Ni₅Zn₂Sb (I4/mmm, No. 139) by r2SCAN meta-GGA => density ρ 9.38 g/cc, E_compound − E_competing phases 27 meV atom⁻¹, cohesive energy per atom 3.76 eV/atom, D(EF) 0.52 per eV per atom